{"compound": "Ir5Co4", "space_group": "I4/mmm", "method": "optB88-vdW", "remark": "not the ground state", "density of states within about 0.2 eV of the Fermi level [states/eV per atom]": 1.466, "spin polarisation near the Fermi level [%]": 0.41, "largest spin moment on one atom [μB]": 1.334}
{"compound": "Au1 Cu2(001) surface", "space_group": "I4_1/amd, tetragonal", "system": "11.5 Å slab", "method": "HISS", "density of states within about 0.2 eV of the Fermi level [states/eV per atom]": 0.203}
{"compound": "Pt2 Sc1 Y1(110) surface", "space_group": "Fm-3m, cubic", "system": "4.8 Å slab", "method": "r2SCAN+SOC", "remark": "doubtful", "density of states within about 0.2 eV of the Fermi level [states/eV per atom]": 0.720}
{"compound": "Ti4N3", "space_group": "I4/mmm", "system": "(100) surface, 8.4 Å film", "method": "DFT-r2SCAN", "density of states within about 0.2 eV of the Fermi level [states/eV per atom]": 0.612}
{"compound": "Ag1 Au2 Cu1 Sn2(010) surface", "space_group": "Cmme, orthorhombic", "system": "13.3 Å slab", "method": "HSEsol", "density of states within about 0.2 eV of the Fermi level [states/eV per atom]": 0.337}
{"compound": "Mg2 Sr1 Y1", "space_group": "P4/mmm, tetragonal", "method": "DFT-PBEsol", "density of states within about 0.2 eV of the Fermi level [states/eV per atom]": 1.064, "mean Fermi velocity [10⁵ m/s]": 2.628, "shear modulus (Hill average) [GPa]": 16.22, "Young's modulus (Hill average) [GPa]": 41.15, "elastic constant C11 [GPa]": 38.48, "elastic constant C12 [GPa]": 26.80}
{"compound": "Cr2 N2 Ti1 W1(110) surface", "space_group": "P4mm, tetragonal", "system": "8.3 Å slab", "method": "r2SCAN+rVV10", "density of states within about 0.2 eV of the Fermi level [states/eV per atom]": 0.396}
{"compound": "In1 Mg2 Sn1 Sr1(100) surface", "space_group": "I4mm, tetragonal", "system": "9.3 Å slab", "method": "DFT-PBEsol", "remark": "doubtful", "density of states within about 0.2 eV of the Fermi level [states/eV per atom]": 0.371}
{"compound": "platinum monosilicide", "system": "(101) surface slab, thickness ≈ 8 Å", "method": "DFT-HSE06", "density of states within about 0.2 eV of the Fermi level [states/eV per atom]": 0.359}
{"compound": "Au1 Ru4 Sc5(101) surface", "space_group": "P4/mmm, tetragonal", "system": "9.4 Å slab", "method": "DFT (LDA)", "density of states within about 0.2 eV of the Fermi level [states/eV per atom]": 0.797}
{"compound": "BaMg3", "space_group": "P63/mmc", "system": "(10-11) surface, 8.2 Å film", "method": "optPBE-vdW", "remark": "doubtful", "density of states within about 0.2 eV of the Fermi level [states/eV per atom]": 0.963}
{"compound": "rutile chromium(IV) oxide(100) surface", "system": "6.6 Å slab", "method": "rev-vdW-DF2+U", "density of states within about 0.2 eV of the Fermi level [states/eV per atom]": 0.327, "spin polarisation near the Fermi level [%]": 100, "largest spin moment on one atom [μB]": 2.657}